DFT results

According to RPBE//rev-vdW-DF2, HCOO* → CO2* + H* on Mo(110) (remark: not checked against measurements) has an energy change of the surface reaction, each species adsorbed on its own of -0.12 eV. At the optB88-vdW//r2SCAN+rVV10 level, the reaction Ru(cymene)(chd·H)* + H2 → RuH(cymene)* + chd·H2 on methylated amorphous SiO2 (a model of SiOCH), with 2.8 Si-CH3 and 1.4 OH per nm², carrying the product of O-H* + Ru(cymene)(chd) → O-Ru(cymene)(chd·H)* (1.45 nm² periodic slab model) (remark: not checked against measurements; one patch of a glass that a learned potential made; the slab may have a lower form) shows a reaction energy with the products still adsorbed, referenced to the separated reactants of -0.04 eV, a reaction energy from the separated reactants to the separated products of 0.55 eV and a by-product desorption energy of 0.59 eV. According to r2SCAN+rVV10//rev-vdW-DF2, Al(CH3)2I* → Al(CH3)I* + CH3* on Al-terminated Al3Ta(110) (remark: this method puts whole depositions too far uphill) has an energy change of the surface reaction, each species adsorbed on its own of 0.34 eV. According to r2SCAN+rVV10//rev-vdW-DF2, the reaction cyclo[C(CHC)CHCHCHCH]* → CHCHCHC(CH)CHC* on Ru(0001) precovered with 2.0 CN per nm² (1.02 nm² cell) (remark: not checked against measurements) has an energy change of the surface reaction, each species adsorbed on its own of 0.41 eV. According to RPBE//rev-vdW-DF2, Al/Ni-terminated NiAl(110): Al(Me-amd)(CH3)2* -> Al(CH3)2* + Me-amd* (Me-amd: N,N'-dimethylacetamidinate) (remark: this method puts whole depositions too far uphill) has an energy change of the surface reaction, each species adsorbed on its own of -0.17 eV. At the r2SCAN+rVV10//rev-vdW-DF2 level, the reaction Cu(P(CH3)3)(acac)* + H* → Cu(P(CH3)3)* + Hacac* on Cu(111) (Hacac: acetylacetone (enol), acac: acetylacetonate) (remark: this method puts whole depositions too far uphill) shows an energy change of the surface reaction, each species adsorbed on its own of 0.56 eV. At the rev-vdW-DF2//r2SCAN+rVV10 level, the etch step *WF4 + *F → WF5(g) (the W is an adatom, and takes F from the terrace) on W(110) at a terrace loading of 3.5 F/nm² (in-plane supercell area: 1.13 nm2) (remark: not checked against measurements; the open-shell product is less sure; the reference surface isn't in its lowest form; the surface rearranged as it relaxed) shows a reaction energy to the separated products of 4.53 eV, an E_des of the gaseous product of 3.86 eV and an E_des of the product from its lowest-energy adsorbed state found of 3.90 eV. According to rev-vdW-DF2, decomposition of surface-bound SiHOC(CH3)(CHC(CH3)(O)) to adsorbed acetylacetonate and adsorbed SiH on rhodium (111) (acac: acetylacetonate) (remark: not checked against measurements) has an energy change of the surface reaction, each species adsorbed on its own of 0.34 eV. At the optB88-vdW//rev-vdW-DF2 level, Ir(C2H4)* dissociation into Ir* and C2H4* on I-precovered Ir(111) (3.9 I/nm²) (periodic surface cell of 1.03 square nanometres) (remark: this method puts whole depositions too far uphill) shows an energy change of the surface reaction, each species adsorbed on its own of 0.48 eV. At the optB88-vdW//r2SCAN+rVV10 level, the reaction aniline → NHPh* + H* (by N-H scission, opening one of the surface's Si-N bonds) on β-Si3N4(0001) surface terminated with 6.0 OH nm⁻² and 6.0 NH nm⁻² (1.50 nm² periodic slab model) (remark: not checked against measurements; the slab has a lower form) shows a reaction energy with the products still adsorbed, referenced to the separated reactants of 1.03 eV. At the r2SCAN+rVV10 level, the reaction Si-H* + Mo(MeCp)(CO)2(NO) → Si-Mo(CO)2(NO)* + MeCpH (Mo(MeCp)(CO)2(NO) = dicarbonyl(methylcyclopentadienyl)(nitrosyl)molybdenum) on Si(100)-(2×1):H with one H per dimer atom (1.18 nm² periodic slab model) (remark: not checked against measurements) shows a reaction energy with the products still adsorbed, referenced to the separated reactants of 0.86 eV, a reaction energy from the separated reactants to the separated products of 1.69 eV and a by-product desorption energy of 0.83 eV. According to RPBE//rev-vdW-DF2, the reaction SiH3Br* → SiH2Br* + H* on Si-terminated C49-TiSi2(021) (axes a < c < b) (remark: not checked against measurements) has an energy change of the surface reaction, each species adsorbed on its own of -0.99 eV. At the optB88-vdW//r2SCAN+rVV10 level, the reaction hexyne → C6H9* + H* (by C-H scission, with the H going to the surface's N; hexyne = 3-hexyne) on TiN (100), bare (1.16 nm² periodic slab model) (remark: not checked against measurements) shows a reaction energy with the products still adsorbed, referenced to the separated reactants of -0.24 eV. At the RPBE//rev-vdW-DF2 level, the reaction SiN* → N* + Si* on Ru/Si-terminated CsCl-type RuSi(110) (remark: not checked against measurements) shows an energy change of the surface reaction, each species adsorbed on its own of 0.69 eV.